Q: What does r²SCAN give for a water molecule taken up intact or as two OH groups by an amorphous oxide of indium, gallium and zinc in the atomic ratio 10:1:1 (at a site beside a void where it rests at charge 0 as two hydroxyls, with O bonded to In at 2.18 Å, In at 2.29 Å, In at 2.45 Å, and O bonded to Zn at 2.07 Å, In at 2.29 Å, In at 2.44 Å) (remark: a learned potential made the glass; not checked against measurements, and a related check on crystals missed; one site in one model; includes a lasting rearrangement of the glass)?
A: The E(2 OH) − E(intact molecule) is -0.76 eV.

Q: What does DD-PBE0 give for a water molecule taken up intact or as two OH groups by an amorphous oxide of indium, gallium and zinc in the atomic ratio 4:2:3 (at a site beside a void where it rests at charge 0 as two hydroxyls, with O bonded to Zn at 1.93 Å, Ga at 1.96 Å, and O bonded to Ga at 1.92 Å, Zn at 1.97 Å, In at 2.44 Å) (remark: a learned potential made the glass; not checked against measurements, and a related check on crystals missed; one site in one model)?
A: The E(2 OH) − E(intact molecule) is -0.85 eV.

Q: What does HISS give for a water molecule taken up intact or as two OH groups by an amorphous oxide of indium, gallium and zinc in the atomic ratio 1:1:4 (at a site beside a void where it rests at charge 0 as two hydroxyls, with O bonded to Ga at 1.88 Å, Zn at 2.04 Å, Zn at 2.30 Å, and O bonded to Zn at 1.93 Å, Zn at 1.99 Å) (remark: a learned potential made the glass; not checked against measurements, and a related check on crystals missed; one site in one model)?
A: The E(2 OH) − E(intact molecule) is -0.15 eV.

Q: What does DD-PBE0 give for a water molecule taken up intact or as two OH groups by a loosely packed amorphous InGaZnO4 network of density 4.75 g/cm³ (average over sites adjacent to voids) (remark: a learned potential made the glass; not checked against measurements, and a related check on crystals missed)?
A: The E(2 OH) − E(intact molecule) is -0.49 eV.

Q: What does HISS give for a water molecule taken up intact or as two OH groups by an amorphous oxide of indium, gallium and zinc in the atomic ratio 2:1:3 (at a site beside a void where it rests at charge 0 as two hydroxyls, with O bonded to Zn at 1.97 Å, Zn at 2.08 Å, In at 2.26 Å, and O bonded to Ga at 1.84 Å, Zn at 2.04 Å) (remark: a learned potential made the glass; not checked against measurements, and a related check on crystals missed; one site in one model)?
A: The E(2 OH) − E(intact molecule) is -0.27 eV.

Q: What does HSE06 give for one added water molecule (whole or as two hydroxyls) in amorphous In-Ga-Zn oxide (In:Ga:Zn = 5:1:3) (at a site beside a void where it rests at charge 0 as two hydroxyls, with O bonded to Zn at 2.06 Å, In at 2.23 Å, In at 2.24 Å, and O bonded to Zn at 2.08 Å, In at 2.15 Å, In at 2.51 Å) (remark: a learned potential made the glass; not checked against measurements, and a related check on crystals missed; one site in one model)?
A: The E(2 OH) − E(intact molecule) is -0.30 eV.

Q: What does r²SCAN give for one added water molecule (whole or as two hydroxyls) in amorphous In-Ga oxide (In:Ga = 1:2) (at a site beside a void where it rests at charge 0 as two hydroxyls, with O bonded to Ga at 1.85 Å, Ga at 1.87 Å, and O bonded to In at 2.18 Å, In at 2.22 Å, Ga at 2.25 Å) (remark: a learned potential made the glass; not checked against measurements, and a related check on crystals missed; one site in one model)?
A: The E(2 OH) − E(intact molecule) is -0.51 eV.

Task: estimate the r²SCAN result for one added water molecule (whole or as two hydroxyls) in amorphous In-Zn oxide (In:Zn = 1:3) (at a site beside a void where it rests at charge 0 as two hydroxyls, with O bonded to Zn at 1.96 Å, Zn at 2.08 Å, Zn at 2.48 Å, and O bonded to Zn at 2.07 Å, In at 2.16 Å, Zn at 2.37 Å) (remark: a learned potential made the glass; not checked against measurements, and a related check on crystals missed; one site in one model).
Answer: E(2 OH) − E(intact molecule) -0.54 eV

Q: What does DD-PBE0 give for one added water molecule (whole or as two hydroxyls) in amorphous In-Ga oxide (In:Ga = 2:1) (at a site beside a void where it rests at charge 0 as two hydroxyls, with O bonded to In at 2.12 Å, In at 2.27 Å, In at 2.50 Å, and O bonded to Ga at 1.99 Å, In at 2.12 Å) (remark: a learned potential made the glass; not checked against measurements, and a related check on crystals missed; one site in one model)?
A: The E(2 OH) − E(intact molecule) is -0.40 eV.

Task: estimate the HISS result for a water molecule taken up intact or as two OH groups by an amorphous oxide of indium, gallium and zinc in the atomic ratio 3:2:1 (at a site beside a void where it rests at charge 0 as two hydroxyls, with O bonded to Ga at 1.92 Å, In at 2.19 Å, In at 2.40 Å, and O bonded to In at 2.07 Å, In at 2.13 Å) (remark: a learned potential made the glass; not checked against measurements, and a related check on crystals missed; one site in one model).
Answer: E(2 OH) − E(intact molecule) -0.50 eV

Task: estimate the HSE06 (relaxed in HSE06) result for one added water molecule (whole or as two hydroxyls) in amorphous Ga-Zn oxide (Ga:Zn = 1:5) (at a site beside a void where it rests at charge 0 as two hydroxyls, with O bonded to Zn at 1.95 Å, Zn at 1.96 Å, and O bonded to Zn at 2.02 Å, Ga at 2.05 Å, Zn at 2.06 Å) (remark: a learned potential made the glass; not checked against measurements, and a related check on crystals missed; one site in one model).
Answer: E(2 OH) − E(intact molecule) -1.16 eV

Task: estimate the r²SCAN result for one added water molecule (whole or as two hydroxyls) in amorphous In-Ga-Zn oxide (In:Ga:Zn = 5:1:6) (at a site beside a void where it rests at charge 0 as two hydroxyls, with O bonded to In at 2.18 Å, In at 2.29 Å, In at 2.34 Å, and O bonded to Zn at 1.98 Å, In at 2.18 Å) (remark: a learned potential made the glass; not checked against measurements, and a related check on crystals missed; one site in one model; includes a lasting rearrangement of the glass).
Answer: E(2 OH) − E(intact molecule) -0.32 eV